{"compound": "Sc4AsTe3", "space_group": "Cmmm, #65", "system": "neutral Te vacancy defect", "method": "DFT-r2SCAN", "ΔM_tot per vacancy [μ_B]": 0.00}
{"compound": "Ag6SiO8Se", "space_group": "I41/amd, #141", "system": "neutral Ag vacancy defect", "method": "DFT-r2SCAN", "ΔM_tot per vacancy [μ_B]": 0.00}
{"compound": "Ni3LiO4", "space_group": "C2/m, #12", "system": "neutral Ni vacancy defect", "method": "r²SCAN+U", "ΔM_tot per vacancy [μ_B]": 0.00}
{"compound": "ZnMg2S3", "space_group": "Cc, #9", "system": "neutral Zn vacancy defect", "method": "DFT-r2SCAN", "ΔM_tot per vacancy [μ_B]": 0.00}